Computed values

| crystal | system | theory | remark | result |
|---|---|---|---|---|
| reaction ScCp2* + AlH3Cl* → ScHCp2* + AlH2Cl* on Al/Sc-terminated Al3Sc(111) | - | harmonic transition-state theory on r2SCAN+rVV10//rev-vdW-DF2 | the same calculation in rev-vdW-DF2 missed its lab check on barriers; only an estimate, as no saddle converged | log10 of the forward rate constant in s⁻¹ (200 °C, per site at unit coverages) 12.2; log10 of the forward rate constant in s⁻¹ (300 °C, per site at unit coverages) 12.2; log10 of the forward rate constant in s⁻¹ (400 °C, per site at unit coverages) 12.2; log10 of the backward rate constant in s⁻¹ (300 °C, per site at unit coverages) 8.3 |
| the reaction CH3NC(CH3)(O)NCH3* → CH3NC(CH3)(O)NCH2* + H* on Co(0001) | - | harmonic transition-state theory on rev-vdW-DF2 | this method missed its lab check on barriers | log10 of the forward rate constant in s⁻¹ (200 °C) 8.7; log10 of the forward rate constant in s⁻¹ (300 °C) 9.5; log10 of the forward rate constant in s⁻¹ (400 °C) 10.1; log10 of the backward rate constant in s⁻¹ (300 °C, per site at unit coverages) 7.0 |
| the reaction HfNBr* + H* → HfN* + HBr* on Hf/N-terminated HfN(100) | - | harmonic transition-state theory on optB88-vdW//rev-vdW-DF2 | the same calculation in rev-vdW-DF2 missed its lab check on barriers; the program warned about an electronic state; freeing the products takes more than this barrier; only an estimate, as no saddle converged; a reactant or product has no intact minimum | log10 of the forward rate constant in s⁻¹ (200 °C, per site at unit coverages) -20.9; log10 of the forward rate constant in s⁻¹ (300 °C, per site at unit coverages) -14.8; log10 of the forward rate constant in s⁻¹ (400 °C, per site at unit coverages) -10.6 |
| the reaction BI3* → BI2* + I* on Mo(111) | - | harmonic transition-state theory on optB88-vdW//rev-vdW-DF2 | the same calculation in rev-vdW-DF2 missed its lab check on barriers; no saddle was found on the path; a reactant or product has no intact minimum; further bonds break past the saddle | log10 of the forward rate constant in s⁻¹ (200 °C) 12.6; log10 of the forward rate constant in s⁻¹ (300 °C) 12.7; log10 of the forward rate constant in s⁻¹ (400 °C) 12.8; log10 of the reaction probability per collision from the gas (300 °C) 0.0 |
| the reaction CH3C(CH2)C(C)CH2* + O* → CH2C(C)C(CH2)CH2* + OH* on Ru(10-15) | - | harmonic transition-state theory on r2SCAN+rVV10//rev-vdW-DF2 | the same calculation in rev-vdW-DF2 missed its lab check on barriers; the barrier may be too low, as DFT didn't follow the whole path | log10 of the forward rate constant in s⁻¹ (200 °C, per site at unit coverages) -4.7; log10 of the forward rate constant in s⁻¹ (300 °C, per site at unit coverages) -1.6; log10 of the forward rate constant in s⁻¹ (400 °C, per site at unit coverages) 0.5; log10 of the backward rate constant in s⁻¹ (300 °C, per site at unit coverages) 0.7 |
| *MoO(HCl)N → *MoON + *HCl on β-Mo2N(001) (Mo/N-terminated) | - | harmonic transition-state theory on RPBE//rev-vdW-DF2 | - | log10 of the forward rate constant in s⁻¹ (200 °C) 8.8; log10 of the forward rate constant in s⁻¹ (300 °C) 9.6; log10 of the forward rate constant in s⁻¹ (400 °C) 10.1; log10 of the backward rate constant in s⁻¹ (300 °C, per site at unit coverages) 10.5 |
| the reaction acac* + O* → CH3C(O)CHC(CH2)O* + OH* on Cu(111) | acac: acetylacetonate | harmonic transition-state theory on optB88-vdW//rev-vdW-DF2 | the same calculation in rev-vdW-DF2 missed its lab check on barriers; a lower minimum lies just before the saddle | log10 of the forward rate constant in s⁻¹ (200 °C, per site at unit coverages) 7.4; log10 of the forward rate constant in s⁻¹ (300 °C, per site at unit coverages) 8.1; log10 of the forward rate constant in s⁻¹ (400 °C, per site at unit coverages) 8.6 |
| the reaction MoCl5* + Si* → MoCl4* + SiCl* on Si-terminated tetragonal MoSi2(112) | - | harmonic transition-state theory on r2SCAN+rVV10//rev-vdW-DF2 | the same calculation in rev-vdW-DF2 missed its lab check on barriers; the surface itself rearranges; a lower path, on which other bonds change too, may exist; further bonds break past the saddle | log10 of the forward rate constant in s⁻¹ (200 °C, per site at unit coverages) 5.5; log10 of the forward rate constant in s⁻¹ (300 °C, per site at unit coverages) 6.8; log10 of the forward rate constant in s⁻¹ (400 °C, per site at unit coverages) 7.8; log10 of the backward rate constant in s⁻¹ (300 °C, per site at unit coverages) 5.2 |
| reaction Ti(CH3)2Cp2* + H* → Ti(CH3)2(Cp)* + CpH* on Si-terminated C54-TiSi2(111) | - | harmonic transition-state theory on RPBE//rev-vdW-DF2 | only an estimate, as no saddle converged | log10 of the forward rate constant in s⁻¹ (200 °C, per site at unit coverages) -8.7; log10 of the forward rate constant in s⁻¹ (300 °C, per site at unit coverages) -4.8; log10 of the forward rate constant in s⁻¹ (400 °C, per site at unit coverages) -2.0; log10 of the backward rate constant in s⁻¹ (300 °C, per site at unit coverages) 0.6 |
| carbon-depositing step CNH2* → NH2* + C* on aluminum-terminated Al3Ti(110) | - | harmonic transition-state theory on optB88-vdW//rev-vdW-DF2 | the same calculation in rev-vdW-DF2 missed its lab check on barriers | log10 of the forward rate constant in s⁻¹ (200 °C) 5.1; log10 of the forward rate constant in s⁻¹ (300 °C) 6.5; log10 of the forward rate constant in s⁻¹ (400 °C) 7.6 |
| SiH3CH3* dissociation to SiH2CH3* + H* on the NiSi(111) surface exposing both Ni and Si | - | harmonic transition-state theory on rev-vdW-DF2 | this method missed its lab check on barriers | log10 of the forward rate constant in s⁻¹ (200 °C) 9.9; log10 of the forward rate constant in s⁻¹ (300 °C) 10.2; log10 of the forward rate constant in s⁻¹ (400 °C) 10.4; log10 of the backward rate constant in s⁻¹ (300 °C, per site at unit coverages) 0.8; log10 of the reaction probability per collision from the gas (300 °C) -1.5 |
| CH3CCH* dissociation to CH3CC* + H* on the CoAl(110) surface exposing both Al and Co | - | harmonic transition-state theory on optB88-vdW//rev-vdW-DF2 | the same calculation in rev-vdW-DF2 missed its lab check on barriers | log10 of the forward rate constant in s⁻¹ (200 °C) 4.4; log10 of the forward rate constant in s⁻¹ (300 °C) 6.2; log10 of the forward rate constant in s⁻¹ (400 °C) 7.4; log10 of the backward rate constant in s⁻¹ (300 °C, per site at unit coverages) 5.4; log10 of the reaction probability per collision from the gas (300 °C) 0.0 |